compound; space group; case; functional; result
C₁₄H₁₄N₄O₄; P1̄, No. 2; (100) biaxial strain, ε∥ = +4.5%, ε⊥ = 0; rVV10; "elastic strain energy 4.006 meV per atom; direction-averaged in-plane stress σip (positive for tension) 1.297 GPa"
NiZn₂O₄; Imma, No. 74; (010) biaxial strain, ε∥ = -2.25%, ε⊥ = 0; SevenNet-0 (machine-learned potential); "elastic strain energy 11.15 meV per atom; direction-averaged in-plane stress σip (positive for tension) -7.883 GPa"
MgTaCu4; F-43m; +1.5% biaxial strain in the (001) plane; EAM (force field); "elastic strain energy 2.109 meV per atom; direction-averaged in-plane stress σip (positive for tension) 1.526 GPa"
Ta₅Nb₄; I4/mmm, No. 139; -1.5% axial strain in the [001] direction; PET-MAD-S 1.6 (machine-learned potential); "elastic strain energy 0.853 meV per atom; tension-positive uniaxial stress -0.955 GPa"